Simulation summary

According to PET-OMAD-S (machine-learned potential), Ti₃Hf₃N₈ (space group #44) has a lowest optical-branch frequency at the BZ center (negative for an imaginary mode) of -123.3 cm^-1.
At the DFT (r2SCAN) level, LiSbSe₂ (space group #166) shows a conduction-band effective mass of 0.20 m0.
According to DFT (PBE), WMoN2 (space group P3m1) (-0.5% uniaxial strain along [11-20]) has a density of states N(E) averaged over approximately EF ± 0.2 eV of 0.673 states/eV per atom, a total energy per atom referenced to zero strain of 0.192 meV atom⁻¹ and a tension-positive uniaxial stress of -0.999 GPa.
According to SevenNet-0 (machine-learned potential), AgAl₅Cu (space group #187) has a ΔHf of -0.05 eV atom⁻¹.